First-principles data

| Compound | Symmetry | Case | Functional | Remark | Result | experimental value |
|---|---|---|---|---|---|---|
| AlGa2In2Sb5 | #119 | - | hybrid DFT (HSE06) | - | computed widest band gap in the vicinity of the Fermi level 0.684 eV; computed energy gap between occupied and unoccupied states 0.684 eV | - |
| trirutile-type Bi2MgO6 | - | - | CAM-B3LYP | - | computed widest band gap in the vicinity of the Fermi level 3.850 eV; computed energy gap between occupied and unoccupied states 3.850 eV | band gap = 1.61 eV (trirutile) |
| Mg2SiO4 | Cmc21 | Nb substituting for Si, 1 in 6 | DFT (LDA) | doubtful | computed widest band gap in the vicinity of the Fermi level 2.659 eV | undoped Mg2SiO4 (forsterite, Pnma): band gap = 8.8 eV |
| KMgAuSe2 | P2/c | - | optPBE-vdW | - | computed widest band gap in the vicinity of the Fermi level 2.094 eV; computed energy gap between occupied and unoccupied states 2.094 eV | - |
| S2SeTeZn4 | #156 | - | DFT (r2SCAN) | - | computed widest band gap in the vicinity of the Fermi level 0.782 eV; computed energy gap between occupied and unoccupied states 0.782 eV | - |
| Al2GaTe3 | #12 | - | BLYP+D3(BJ) | - | computed widest band gap in the vicinity of the Fermi level 1.577 eV; computed energy gap between occupied and unoccupied states 1.577 eV | - |
| chalcopyrite copper aluminum telluride | - | lead-on-aluminum substitution, site fraction 1/8 | hybrid DFT (HSE06) | - | computed widest band gap in the vicinity of the Fermi level 1.030 eV; computed energy gap between occupied and unoccupied states 0.000 eV | undoped CuAlTe2 (chalcopyrite, I-42d): band gap = 2.06 eV (300 K) |
| GePdS2Se | #12 | - | DFT (r2SCAN) | - | computed widest band gap in the vicinity of the Fermi level 1.257 eV; computed energy gap between occupied and unoccupied states 1.257 eV | - |